Simulation summary

rhombohedral Cr$_2$Ir$_2$C (space group R-3m) by r²SCAN -> bulk modulus 291 GPa